At the ωB97M-V/SMD//B3LYP-D4 level, the cleavage of the SiH2-Si backbond by NH2O⁻ in water on an edge of the H-capped Si10 cage model of Si(100) (3 additional explicit water molecules, 1 M etchant, associative mechanism) (remark: this method missed its lab check) shows a complexation free energy at 25 °C (reactant complex minus separated reactants) of 21.3 kJ/mol, a free energy of the Si–O bond-forming transition state TS1 relative to the isolated reactants at 25 °C of 21.6 kJ/mol, a free energy of intermediate 1 (adduct) at 25 °C with respect to the separated reactants of 0.0 kJ/mol, a relative Gibbs energy of TS2 (Si-Si cleavage, 25 °C, separated reactants = 0) of 29.4 kJ/mol, a free energy of intermediate 2, with the bond cleaved and a new group on the centre, relative to the isolated reactants at 25 °C of 5.0 kJ/mol and a Gibbs free energy change ΔG from the free reactants to the 3rd intermediate (bond broken, central atom bearing a new group) at 25 °C of 36.9 kJ/mol.

At the r2SCAN-D4/SMD//B3LYP-D4 level, Zr–O bond cleavage in Zr(OH)F2-OZr(OH)3 (a cluster model of ZrO2) by HF2⁻ in aqueous solution (3 additional explicit waters, etchant concentration 1 mol/L, via initial coordination of the entering group to the metal) (remark: this method missed its lab check; includes the metal's uptake of water; the metal may hold too few waters; forms with a further bridge, which can be much lower, were left out) shows a complexation free energy at 25 °C (reactant complex minus separated reactants) of -81.6 kJ/mol, a first transition-state free energy with respect to infinitely separated reactants (zirconium–fluorine bond formation and hydrogen transfer, 25 °C) of -67.6 kJ/mol, a ΔG(INT1) at 25 °C relative to separated reactants (scissile bond intact, incoming non-water ligand coordinated to the metal) of -134.1 kJ/mol, a Gibbs energy of the second transition state relative to the separated reactants (Zr-F forms, Zr-O breaks and H transfer, 25 °C) of -103.7 kJ/mol, a relative free energy of the bond-intact second intermediate bearing a new non-aqua ligand on the metal (25 °C, sum of isolated reactants set to zero) of -159.4 kJ/mol and a G_rel of the 3rd TS (Zr-O bond-breaking step, T = 25 °C, zero at isolated reactants) of -117.1 kJ/mol.

At the ωB97M-V/C-PCM//B3LYP-D4 level, Si–N bond cleavage in Si(CH2SiH3)(OH)2-NHSiH3 (SiCN cluster model) by OH⁻ and N(CH3)4⁺ in aqueous solution (3 additional explicit water molecules, 1 M preassociated etchant, associative pathway) (remark: this method missed its lab check) shows a complexation free energy at 25 °C (reactant complex minus separated reactants) of -20.9 kJ/mol, a free energy of the Si–O bond-forming transition state TS1 relative to the isolated reactants at 25 °C of 36.1 kJ/mol, a free energy of intermediate 1 (adduct) at 25 °C with respect to the separated reactants of 10.8 kJ/mol, a free energy of the hydrogen-transfer transition state TS2 with respect to the isolated reactants at 25 °C of 56.4 kJ/mol, a Gibbs energy ΔG of the 2nd intermediate (addition complex) relative to the infinitely separated reactants at 25 °C of 53.9 kJ/mol and a G_rel of the 3rd TS (Si-N bond-breaking step, T = 25 °C, zero at isolated reactants) of 53.5 kJ/mol.

At the ωB97M-V/C-PCM//B3LYP-D4 level, Ge–Si bond cleavage in GeH(SiH3)(OH)-SiH3 (SiGe cluster model) by HF2⁻ and NH4⁺ in aqueous solution (explicit solvation by 3 extra waters, 1 molar etchant in preassociated form, direct channel, not via an adduct) (remark: this method missed its lab check) shows a complexation free energy at 25 °C (reactant complex minus separated reactants) of 27.3 kJ/mol, a free energy of activation for Ge–F bond formation with Ge–Si bond cleavage and 2 hydrogen transfers at 25 °C, measured from the isolated reactants of 149.8 kJ/mol and a ΔG(separated reactants → product complex) at 25 °C of -13.3 kJ/mol.

At the LC-ωPBE-D3(BJ)/SMD//B3LYP-D4 level, the oxidation of the Ge–Si bond in GeH2(OH)-SiH3 (a cluster model of SiGe) by aqueous H2O2 in the presence of HCl (1 mol dm⁻³ preassociated etchant, 3 further water molecules treated explicitly, oxidation in more than one elementary step) (remark: this method missed its lab check) shows a complexation free energy at 25 °C (reactant complex minus separated reactants) of 9.1 kJ/mol, a Gibbs energy at 25 °C of intermediate 1 (bond not yet cleaved) with respect to the infinitely separated reactants of 75.9 kJ/mol, a ΔG(INT2) vs. separated reactants (bond broken, site left vacant, 25 °C) of 76.7 kJ/mol, a Gibbs energy of the third transition state relative to the separated reactants (Ge-O forms, O-O breaks and H transfer, 25 °C) of 123.2 kJ/mol and a ΔG(separated reactants → product complex) at 25 °C of -441.1 kJ/mol.

At the ωB97M-V/SMD//B3LYP-D4 level, the aqueous-phase Si-Si bond-breaking reaction of HF with SiF3-Si(SiH3)(GeH3)2 (a model compound for SiGe) (3 additional explicit water molecules, 1 M etchant, associative mechanism) (remark: this method missed its lab check) shows a complexation free energy at 25 °C (reactant complex minus separated reactants) of 27.4 kJ/mol, a free energy of intermediate 1 (adduct) at 25 °C with respect to the separated reactants of 6.8 kJ/mol, a relative Gibbs energy of TS2 (Si-Si cleavage, 25 °C, separated reactants = 0) of 83.3 kJ/mol, a free energy of intermediate 2, with the bond cleaved and a new group on the centre, relative to the isolated reactants at 25 °C of 71.2 kJ/mol, a G(TS3) − ΣG(isolated reactants) for Si–O bond making with H transfer at 25 °C of 71.7 kJ/mol and a ΔG(separated reactants → product complex) at 25 °C of -83.6 kJ/mol.

According to ωB97M-V/C-PCM//B3LYP-D4, Ge-N bond breaking at the oxidized surface of germanium nitride (modeled by the cluster GeF3-NH2) by an aqueous F⁻ etchant (3 additional explicit water molecules, 1 M etchant, associative mechanism) (remark: this method missed its lab check) has a complexation free energy at 25 °C (reactant complex minus separated reactants) of 31.4 kJ/mol, a free energy of intermediate 1 (adduct) at 25 °C with respect to the separated reactants of -29.2 kJ/mol, a Gibbs free energy of TS2 (2 H transfers) relative to the separated reactants at 25 °C of -8.7 kJ/mol, a Gibbs energy ΔG of the 2nd intermediate (addition complex) relative to the infinitely separated reactants at 25 °C of -48.1 kJ/mol, a free energy of the third transition state (2 hydrogen transfers) relative to the isolated reactants at 25 °C of -29.5 kJ/mol and a free energy of adduct intermediate IM3 with respect to the isolated reactants at 25 °C of -56.7 kJ/mol.

At the r2SCAN-D4/SMD//B3LYP-D4 level, WO2(OH)–OWO2OH + H2O (aqueous W–O cleavage, WO3 cluster model) (hydrolysis in pure water, 2 additional explicit water molecules) (remark: this method missed its lab check; includes the metal's uptake of water; the metal may hold too few waters; forms with a further bridge, which can be much lower, were left out) shows a complexation free energy at 25 °C (reactant complex minus separated reactants) of -34.7 kJ/mol and a ΔG(separated reactants → product complex) at 25 °C of -13.7 kJ/mol.